DFT results

1. monoclinic HfO2 (P21/c), Tc on Hf's site, charge +2, spin 1/2, about C1 symmetry, nucleus: O with 1 Tc at 1.98 Å and 2 Hf at 2.10 to 2.12 Å, 1.98 Å from the atom with the most spin: PBEsol on HSE06 geometries isotropic part of the ¹⁷O hyperfine tensor -0.32 MHz, axial component of the ¹⁷O hyperfine tensor, (A∥ − A_iso)/2 -4.34 MHz, ¹⁷O quadrupole coupling constant -4.56 MHz, site spin magnetisation (Voronoi-cell integration) 0.021 electrons